Calculated properties

Calculations on a free-standing wurtzite (P6_3mc) AlN(11-20) slab with 16 cation layers (unpassivated) with r²SCAN+rVV10 (remark: not checked against measurements) yield a mean d(M–N_3c) at the surface of 1.81 Å and an average Bader charge of surface N_3c of -2.35 e.
Calculations on a free-standing (11-20) film of 16 cation layers cut from wurtzite (P63mc) GaN (bare) with r²SCAN+rVV10 (remark: not checked against measurements) yield a mean d(M–N_3c) at the surface of 1.87 Å and an average Bader charge of surface N_3c of -1.53 e.